DFT results

HSE06+D3 run on CdIn2Se4 (I-42m) finished: atomic volume = 27.5 Å^3/atom
DFT-r2SCAN run on caesium gadolinium sulfate (No. 155) finished: highest magnetic moment on any atom = 6.87 μB, magnetic polarization J = 0.40 T, ferromagnetic stabilization energy relative to the lowest competing magnetic order = 0.0 meV per magnetic atom
r²SCAN+rVV10 run on LiCrCl3 (No. 9) finished: computed electronic band gap = 0.40 eV
DFT-PBE run on Ce2Ta5O9 (No. 123) finished: ρ = 10.55 g/cm³, formation energy with respect to competing phases = 204 meV/atom, crystal binding energy relative to isolated atoms = 7.26 eV atom⁻¹, total DOS at the Fermi energy = 1.31 per eV per atom
DFT-PBE run on Li3Sb (Fm-3m) finished: ρ = 3.37 g/cm³, crystal binding energy relative to isolated atoms = 2.52 eV atom⁻¹; vs measured: density = 3.29 g/cm³ (β)
DFT-r2SCAN run on SrMg2N2 (No. 164) finished: ρ = 3.80 g/cm³, crystal binding energy relative to isolated atoms = 3.83 eV atom⁻¹
r²SCAN+D4 run on Li2Ag4(CO3)3 (No. 1) finished: ρ = 5.06 g/cm³, formation energy with respect to competing phases = 32 meV/atom
DFT-PBE run on HfRh (No. 63) finished: computed electronic band gap = 0.00 eV; vs measured: HfRh (phase not stated): band gap = 0 eV (a metal, no gap)